Simulation summary

| compound | symmetry | theory | elastic stiffness coefficient c33 [GPa] | elastic stiffness coefficient c44 [GPa] | VRH Poisson's ratio |
|---|---|---|---|---|---|
| SnGeSe4 | P-3m1 | DFT (LDA) | 31.58 | 10.68 | 0.299 |